Simulation summary

BaAuO2 (P63/mmc), substitutional nitrogen on the oxygen site, sublattice concentration 1/16; SevenNet-l3i5 (machine-learned potential); substitution energy E_sub 3.79 eV
CaScZn4 (F-43m), substitutional aluminum on the zinc site, sublattice concentration 1/16; DFT (PBEsol); substitution energy E_sub -0.20 eV
Ti5Nb3CN7 (Cm), substitutional tungsten on the niobium site (site 2 of 2), sublattice concentration 1/6; DFT (PBEsol); substitution energy E_sub 1.83 eV
delafossite silver gallium oxide (R-3m), substitutional titanium on the silver site, sublattice concentration 1/7; SCAN+rVV10 (remark: doubtful: it includes the strain energy of another functional's geometry); substitution energy E_sub -0.94 eV
ramsdellite titanium dioxide, substitutional iridium on the titanium site, sublattice concentration 1/8; hybrid DFT (HSE06); substitution energy E_sub 7.97 eV
InGa2Al3Sb6 (Cm), substitutional silicon on the gallium site (site 2 of 2), sublattice concentration 1/6; DFT (r2SCAN) (remark: doubtful); substitution energy E_sub 1.42 eV
Ca3Pd8Au (R3m), substitutional zinc on the gold site, sublattice concentration 1/4; SG4 (remark: doubtful: it includes the strain energy of another functional's geometry); substitution energy E_sub -0.06 eV
FrRb2Ag3As2 (R-3m), substitutional silicon on the arsenic site, sublattice concentration 1/8; DFT (r2SCAN); substitution energy E_sub 2.32 eV
Mg2Cd4Se5Te (P3m1), Al substituting for Mg (next to 3 Se and 1 Te), 1 in 8; DFT (PBEsol); substitution energy E_sub 1.79 eV
cubic tantalum carbide, substitutional silicon on the carbon site, sublattice concentration 1/27; r2SCAN+D3(BJ)-ATM (remark: doubtful: it includes the strain energy of another functional's geometry); substitution energy E_sub 3.94 eV
AgAlTe2 (I-42d), Zn substituting for Ag, 1 in 8; DFT (r2SCAN); substitution energy E_sub 0.94 eV
Cd2HgSe3 (R3), substitutional magnesium on the cadmium site (site 2 of 2), sublattice concentration 1/8; DFT (PBEsol); substitution energy E_sub -1.26 eV
Cu2SnTe3 (Cm), substitutional gold on the copper site, sublattice concentration 1/10; hybrid DFT (HSE06) (remark: doubtful: it includes the strain energy of another functional's geometry); substitution energy E_sub 0.38 eV
Cd5HgS6 (P2), Cl substituting for S (next to 4 Cd), 1 in 12; DFT (r2SCAN); substitution energy E_sub 0.48 eV
α-germanium nitride, substitutional beryllium on the germanium site (site 2 of 2), sublattice concentration 1/12; r2SCAN+D3(BJ)-ATM; substitution energy E_sub 1.62 eV
ZrV4Mo (F-43m), Ta substituting for V, 1 in 16; hybrid DFT (HSE06); substitution energy E_sub 0.26 eV
γ-TaNO, substitutional germanium on the tantalum site (next to 3 N and 3 O), sublattice concentration 1/12; hybrid DFT (HSE06); substitution energy E_sub 6.39 eV
In6Ga2PtO8 (Fm-3m), substitutional cobalt on the indium site, sublattice concentration 1/12; DFT (PBEsol); substitution energy E_sub 2.94 eV
Mn5Si3-type Y5Si3, substitutional rhenium on the silicon site, sublattice concentration 1/12; BLYP (remark: doubtful: it includes the strain energy of another functional's geometry); substitution energy E_sub 2.06 eV
USi3 (Pm-3m), Lu substituting for U, 1 in 8; DFT (PBEsol); substitution energy E_sub 0.44 eV
MgY3Ag4 (P4/mmm), substitutional strontium on the yttrium site (site 3 of 3), sublattice concentration 1/12; rev-vdW-DF2 (remark: doubtful: it includes the strain energy of another functional's geometry); substitution energy E_sub 0.43 eV
SrTaNO2 (P4mm), S substituting for N, 1 in 6; DFT (PBEsol); substitution energy E_sub 0.15 eV
ZrTi2N3 (P-3m1), substitutional hafnium on the zirconium site, sublattice concentration 1/8; hybrid DFT (HSE06); substitution energy E_sub 0.10 eV
Hf3SnO8 (P2), V substituting for Hf (site 1 of 3), 1 in 6; DFT (PBEsol); substitution energy E_sub 4.05 eV
Ag2HgSnS2Te2 (Fmm2), Pb substituting for Ag, 1 in 8; hybrid DFT (HSE06) (remark: doubtful: it includes the strain energy of another functional's geometry); substitution energy E_sub 0.67 eV
MoCuAl4 (P4/mmm), substitutional cobalt on the copper site, sublattice concentration 1/4; WC (remark: doubtful: it includes the strain energy of another functional's geometry); substitution energy E_sub -0.17 eV
Ba2Au3Zn4Sn (C222), substitutional copper on the zinc site (site 2 of 3), sublattice concentration 1/12; rev-vdW-DF2 (remark: doubtful: it includes the strain energy of another functional's geometry); substitution energy E_sub 0.53 eV
Nb2W2S5Se3 (P1), Br substituting for Se (site 1 of 3), 1 in 6; DFT (r2SCAN) (remark: doubtful: it includes the strain energy of another functional's geometry); substitution energy E_sub 0.89 eV
TaMoCN (P-3m1), substitutional phosphorus on the carbon site, sublattice concentration 1/8; DFT (r2SCAN); substitution energy E_sub 0.22 eV
YRuGa5 (P4/mmm), substitutional cobalt on the ruthenium site, sublattice concentration 1/4; optB88-vdW (remark: doubtful: it includes the strain energy of another functional's geometry); substitution energy E_sub 0.12 eV
Ta2WN3 (P3), substitutional titanium on the tungsten site, sublattice concentration 1/6; SevenNet-0 (machine-learned potential); substitution energy E_sub -2.78 eV
Ga4N2PAs (Pm), substitutional magnesium on the gallium site (site 1 of 4), sublattice concentration 1/16; SevenNet-0 (machine-learned potential); substitution energy E_sub -0.29 eV